First-principles data

When SrB2O3F2 in P63cm is calculated with r2SCAN, the volume per atom is 9.8 Å^3/atom. When Be10Mn3O16 in P2/m is calculated with r²SCAN+U, the calculated direct band gap is 1.27 eV. We ran r2SCAN on the barium yttrium gallium telluride Ba2YGaTe5 in Cmc21 and found that its magnetization M is 0.00 μB per atom. We ran r2SCAN on the tantalum oxide Ta2O5 in Pmmn and found that its ΔE_f is -3.08 eV per atom. In experiments on Ta2O5 (phase not stated), the formation enthalpy is -2099.6 kJ/mol. We ran r2SCAN on CsGaS2-mC16 in C2/c and found that its ΔE_f is -1.25 eV per atom. When Ga2SnTeSe2 in P3m1 is calculated with r²SCAN+rVV10, the magnetization M is 0.00 μB per atom. When CdXe2Br2 in R-3m is calculated with r²SCAN+D4, the volume per atom is 39.8 Å^3/atom. We ran r2SCAN on the sodium platinum gold oxide NaPtAu2O4 in C2/m and found that its magnetization M is 0.05 μB per atom. When the cobalt oxide CoO2 in I4/m is calculated with r²SCAN+rVV10, the magnetization M is 0.00 μB per atom. We ran r2SCAN on Zr2N2Se in P63/mmc and found that its energy released on O2 uptake is 6.56 eV per molecule and its O2 uptake by weight in the first reaction step is 18.4 %. We ran r²SCAN+rVV10 on Ba2InO2N in Cmc21 and found that its ΔE_f is -1.77 eV per atom. We ran r²SCAN+rVV10 on the sodium thallium chloride NaTl2Cl3 in I4/mmm and found that its magnetization M is 0.00 μB per atom. When CuPt-ordered In2AsP is calculated with r²SCAN+rVV10, the volume per atom is 26.8 Å^3/atom. We ran r²SCAN+rVV10 on PuSeI in Pmmn (remark: the magnetic order is undecided) and found that its magnetization M is 1.67 μB per atom. We ran PBE on the Fe-Co-Ga compound Fe3Co3Ga2 in Pn-3m and found that its ΔE_f is -0.18 eV per atom. We ran r²SCAN+D4 on α-MoO3 in Pnma and found that its volumetric mass density is 4.76 g/cc and its energy above the convex hull of competing phases is 26 meV atom⁻¹. Measurements on it find a density of 4.7 g/cm³ (298 K).